Calculated properties

With r2SCAN molecular dynamics, we obtain for a recoiling O atom in Si2N2O (sinoite structure, axes c < b < a, bonded to 2 Si, 200-atom cell at 0 K, kicked along [-0.25 0.08 -1], 75° from pointing at a bonded neighbour, on a line that passes 0.5 Å from the Si atom 4.8 Å ahead, one trajectory after a recoil of 10.9 eV) a ΔE_pot at 28.46 fs (relative to the pristine crystal) of 8.89 eV, a ΔE_pot at 43.97 fs (relative to the pristine crystal) of 9.08 eV, a ΔE_pot at 61.51 fs (relative to the pristine crystal) of 9.10 eV, a ΔE_pot at 93.09 fs (relative to the pristine crystal) of 8.94 eV, a ΔE_pot at 138.7 fs (relative to the pristine crystal) of 8.75 eV and a ΔE_pot at 208.87 fs (relative to the pristine crystal) of 8.53 eV. With transition-state theory on r2SCAN-D4//PBE0-D3(BJ), we obtain for the gas-phase reaction W(NEtMe)6 + H2O → W(NEtMe)5(OH) + HNEtMe (remark: not checked against measurements; the barrier from the reactants' complex may be much higher) a log10 k_eff (s⁻¹) per molecule at 100 Pa co-reactant pressure and 200 °C of -18.2, a log10 k_eff (s⁻¹) per molecule at 100 Pa co-reactant pressure and 300 °C of -14.8 and a log10 k_eff (s⁻¹) per molecule at 100 Pa co-reactant pressure and 400 °C of -12.4. Calculations on Al(C2H5)2Cp adsorbed on Al/Rh-terminated RhAl(110) with rev-vdW-DF2 (remark: this method missed its lab check on binding energies) yield a Gibbs adsorption energy within the harmonic approximation at 200 °C and 10 Pa of -0.97 eV, a Gibbs adsorption energy within the harmonic approximation at 300 °C and 10 Pa of -0.63 eV and a Gibbs adsorption energy within the harmonic approximation at 400 °C and 10 Pa of -0.29 eV. With r2SCAN on r2SCAN+rVV10 geometries, we obtain for vanadium-doped 2H-WS₂ (P63/mmc) at a doping concentration of 2.3×10²¹ cm⁻³ (12.5% of W sites) (bulk layered crystal, periodic array of neutral dopants, at the undoped r2SCAN+rVV10 lattice, no spin-orbit coupling) (remark: the same calculation in HSE06 missed its lab check) an optical effective mass along c of the undoped host in the rigid-band approximation at the same hole concentration of 1.12 m0 and a conductivity effective mass perpendicular to c for the undoped host with rigid bands at the same hole concentration of 0.761 m0. With ωB97X-D3(BJ), we obtain for gaseous GaCl2I⁺ (doublet, cation of: dichloroiodogallium) a harmonic frequency 1 of 6 (lowest to highest) of 45 cm-1, a harmonic frequency 2 of 6 (lowest to highest) of 103 cm-1, a harmonic frequency 3 of 6 (lowest to highest) of 116 cm-1, a harmonic frequency 4 of 6 (lowest to highest) of 192 cm-1, a harmonic frequency 5 of 6 (lowest to highest) of 427 cm-1 and a harmonic frequency 6 of 6 (lowest to highest) of 556 cm-1. Calculations on interstitial O in amorphous In-Zn oxide (In:Zn = 2:1) (at a site where it rests at charge 0 as a peroxide ion, with O bonded to Zn at 2.03 Å, In at 2.18 Å, Zn at 2.44 Å, and O bonded to Zn at 2.09 Å, In at 2.28 Å, In at 2.56 Å) with HSE06 (relaxed in HSE06) (remark: a learned potential made the glass; not checked against measurements, and a related check on crystals missed; the RPA puts such levels lower in energy; one site in one model) yield a (0/-2) defect level below the bottom of the conduction band of 0.38 eV. With RPBE on rescaled r2SCAN geometries, we obtain for a freestanding (001) thin film (t = 1.14 nm) of tantalum phosphide (I4₁md) (8 atomic layers, unlike faces with the top one Ta-terminated) (remark: not checked against measurements) an energy ΔE above the bulk crystalline phase (T = 0 K) of 0.398 eV/atom and an effective surface energy γ_eff at 0 K (excess energy per nominal area) of 2.27 J/m2. With r²SCAN, we obtain for an O atom (bonded to 2 In and 1 Ga; 3.69 Å from the defect) at interstitial H (charge +1; as a hydroxyl; nearest metals In at 2.6 Å, In at 2.6 Å, Zn at 3.7 Å, Zn at 3.7 Å and Zn at 3.8 Å) in amorphous InGaZnO4 of low density (4.75 g/cm³) (remark: not checked against measurements; a learned potential made the glass; without the cell's charged background, about 0.2 eV higher per unit of positive charge; with the core hole its sign may differ) an initial-state O 1s core-level binding energy shift relative to the O average in the defect-free film of 0.66 eV and an initial-state ΔBE(O 1s) vs. the same atom without the defect of 0.20 eV.